BaSrNi2O6 in Fm-3m was studied in LAK, where its maximum site-projected spin moment equals 0.950 μB.
Within rVV10+U, rhombohedral RbCrS2 in R3m ((10-10) in-plane biaxial strain of -2%) is found to have a maximum site-projected spin moment of 3.179 μB.
Within MS0, rhombohedral NiRhF6 in R-3 is found to have a maximum site-projected spin moment of 1.794 μB.
tetragonal MnBeZn2O4 in I-42m (-2.4% uniaxial deformation along [110]) was studied in MS1, where its maximum site-projected spin moment equals 4.440 μB.